According to DFT-r2SCAN, Pt$_6$Ca$_2$As in C2/m, no. 12 has a G of 51.6 GPa, a Young's modulus of elasticity of 139 GPa, a Poisson ratio (ν) of 0.35, a volumetric mass density of 13.6 g/cc, a bulk modulus of elasticity of 152 GPa and a universal elastic anisotropy (A$_U$) of 0.67.